Simulation summary

When CoInF₆ [R3̄] is calculated with PBEsol, the V/N is 13.4 A^3/atom.